Q: What does optB88-vdW give for HfCo6Si2Ge4 (space group No. 187)?
A: The formation energy is -0.3 eV/atom.

Task: estimate the r²SCAN+rVV10 result for WSnTe4 (space group P3m1).
Answer: formation energy 0.1 eV/atom

Task: estimate the PBE+D3 result for CaIrO3-type gallia (space group No. 63) (remark: doubtful: it includes the strain energy of another functional's geometry).
Answer: formation energy -1.6 eV/atom
In the lab, Ga2O3 (C2/m) shows a formation enthalpy of -1083.3 kJ/mol (298 K).

Q: What does MACE-MPA-0 (machine-learned potential) give for TaNb3N4 (space group No. 44)?
A: The formation energy is -1.1 eV/atom.

Task: estimate the PBE+U result for Fe3NiBi8O16 (space group No. 5).
Answer: formation energy -1.5 eV/atom

Q: What does DFT (LDA) give for LiRhIn2 (space group No. 225)?
A: The formation energy is -0.5 eV/atom.

Task: estimate the DFT (LDA) result for InGa2Sb3 (space group No. 119).
Answer: formation energy -0.1 eV/atom

Task: estimate the SevenNet-l3i5 (machine-learned potential) result for tetragonal Mo2B (space group I4/mcm).
Answer: formation energy -0.4 eV/atom
When it is measured, the formation enthalpy is -106.8 kJ/mol (tetragonal).

Q: What does DFT-PBE give for ErCr6Ge6 (space group No. 191)?
A: The formation energy is -0.2 eV/atom.

Task: estimate the DFT-PBE result for Li2InCl5 (space group No. 87).
Answer: formation energy -1.4 eV/atom

Task: estimate the PET-OMat-S (machine-learned potential) result for Ga6Al2N7P (space group No. 8).
Answer: formation energy -0.6 eV/atom

Task: estimate the PET-MAD-S 1.6+D3(BJ) (machine-learned potential) result for GaBNAs (space group No. 187).
Answer: formation energy 0.0 eV/atom